Calculated properties

- W (Pm$\bar{3}$n), vacancy-mediated migration of Be, substitutional on the W site, paired with V_W: PBEsol on r2SCAN geometries (remark: not checked against measurements) activation energy for migration within the (001) plane 2.45 eV, upper bound on the 3D migration barrier 2.58 eV, maximum saddle-point energy of the dopant-moving jumps, with the lowest dopant–vacancy pair as zero 1.68 eV, E$_{b}$(solute–vacancy), with E$_{b}$ > 0 for attraction 0.02 eV